Computed values

an AgMnSe$_{2}$(11$\bar{2}$0) slab (P$\bar{3}$m1) (3.8 Å slab) was studied in PBEsol+DMFT, where its largest lasting moment of a d shell in the paramagnet equals 3.958 μB and its largest instantaneous moment of a d shell equals 4.082 μB. a Rh$_{4}$PtAl$_{5}$(110) slab (P4/mmm) (4.2 Å slab) was studied in BEEF-vdW, where its calculated band gap equals 0.0 eV. A neutral N vacancy defect (next to 5 Ti and 1 V) in ZrTi$_{6}$VN$_{4}$ (Amm2) (24-atom supercell) was studied in DFT-PBEsol, where its density of states within about 0.4 eV of the Fermi level equals 0.662 states/eV per atom. MgNi$_{2}$SbO$_{6}$ (R3) was studied in DFT (r2SCAN), where its density of states within about 0.4 eV of the Fermi level equals 0.205 states/eV per atom, its spin polarisation near the Fermi level equals 99.28 % and its largest spin moment on one atom equals 1.418 μB. The (100) surface of ZrSnO4 (I-4m2) (7.9 Å film) was studied in PET-MAD-S 1.6+D3(BJ) (machine-learned potential), where its surface energy equals 1.3 J/m². Sb substituting for Ge (site 1 of 2) in YGe2NbO8 (I-4m2) (1 in 6) was studied in WC (remark: doubtful), where its net spin moment of the cell equals 0.108 μB and its largest spin moment on one atom equals 0.026 μB. Within DFT (r2SCAN), Co-site Pb in Heusler FeCo$_{2}$Ge (Fm$\bar{3}$m) (1 of 16 replaced) is found to have a density of states within about 0.4 eV of the Fermi level of 0.487 states/eV per atom, a spin polarisation near the Fermi level of -43.67 %, a net spin moment of the cell of 48.61 μB and a largest spin moment on one atom of 3.206 μB. Within rVV10, a 2D form of cobalt dioxide (R$\bar{3}$m) (layer number N = 1) is found to have a cleavage energy of 0.4 J/m². a NbVSb$_{4}$(010) slab (Cm) (3.6 Å slab) was studied in hybrid DFT (HSE06), where its work function equals 4.7 eV. Within TASK, a 2D form of LiCrBr$_{4}$ (P2/m) (2 layers thick) is found to have an ionization energy of 6.8 eV. Within r2SCAN+D3(BJ)-ATM+SOC, a Sc$_{6}$ZnBi$_{2}$(10$\bar{1}$0) slab (P$\bar{6}$2m) (6.7 Å slab) is found to have a work function of 3.4 eV. Cu substituting for Sn in SnSb2Te4 (R-3m) (1 in 4) was studied in r2SCAN+rVV10+SOC (remark: doubtful: it includes the strain energy of another functional's geometry), where its substitution energy equals 0.9 eV. Within hybrid DFT (HSE06), a (10$\bar{1}$1) surface slab of zirconium diboride (≈13 Å thick, Zr → Ti substitution at the outermost Zr sites) is found to have a work function of 4.7 eV. Within HISS, a neutral Se vacancy defect (site 1 of 3) in a sheet of InGa$_{5}$Te$_{3}$Se$_{3}$ (36-atom supercell) is found to have a calculated widest gap near the Fermi level of 2.224 eV and a calculated gap between filled and empty levels of 2.224 eV. Within hybrid DFT (HSE06), Hf$_{2}$NbC$_{3}$ (P$\bar{3}$m1) (remark: doubtful: it includes the strain energy of another functional's geometry) is found to have a formation energy of -1.0 eV per atom. Ga substituting for Zn in Cd3ZnS3Se (Cm) (1 in 4) was studied in DFT-PBEsol, where its substitution energy equals 1.0 eV.